Calculated properties

r2SCAN meta-GGA predicts that L10 CuNi [P4/mmm] ((001) biaxial strain, ε = -0.8%) has an atomic volume of 10.8 Å^3/atom.
PET-MAD-S 1.6 (machine-learned potential) predicts that LiPt4Au2Cd [Pmmm] has an atomic volume of 16.0 Å^3/atom.